Computed values

## YCuOSe (space group P4/nmm, No. 129)
r²SCAN results
B$_{0}$: 91 GPa